Computed values

With r2SCAN, we obtain for Sb-substituted β-Ga2O3 (C2/m, Sb on Ga sites, Sb/(Sb+Ga) = 8.33 at.%, 3.2×10²¹ cm⁻³) (periodic array of neutral dopants, site beside 6 O, at the undoped r2SCAN lattice, site symmetry m, no spin-orbit coupling) (remark: not checked against measurements) a shift of the valence band edge on doping (aligned at the host's cores) of -0.051 eV, a spectral weight kept by the valence band edge of 85 % and a share of the valence band edge on Sb of 0.4 %. With r2SCAN, we obtain for InP (F-43m) with Be on 1.56% of the In sites (3.1×10²⁰ cm⁻³) (periodic array of neutral dopants, at the undoped r2SCAN+rVV10 lattice, no spin-orbit coupling) (remark: not checked against measurements) a shift of the valence band edge on doping (aligned at the host's cores) of 0.020 eV, a spectral weight kept by the valence band edge of 99 %, a share of the valence band edge on Be of 0.2 %, a shift of the conduction band edge on doping (aligned at the host's cores) of 0.025 eV, a spectral weight kept by the conduction band edge of 100 % and a share of the conduction band edge on Be of 0.3 %.